| crystal | space group | case | functional | remark | result |
|---|---|---|---|---|---|
| LaNaSe₂ | R3̄m | - | PET-OMat-S (machine-learned potential) | - | volume 29 A^3/atom |
| WV | Fd3̄m | biaxial ε∥ = -0.75%, (111) plane | optB88-vdW | - | density of electronic states g(E) within roughly 0.2 eV on either side of the Fermi level 0.869 states/eV per atom; average vF 5.283 10⁵ m/s |
| skippenite (Bi2Se2Te) | R-3m | +3.6% shear strain between [1-100] and [11-20] | r²SCAN+D3(BJ) | - | E_strained − E_unstrained 3.429 meV per atom; tangential stress 0.991 GPa |
| PoAlGaSe₄ | I4̄ | - | r²SCAN+D4 | without LO-TO splitting | highest optical phonon frequency at Γ 387 cm^-1 |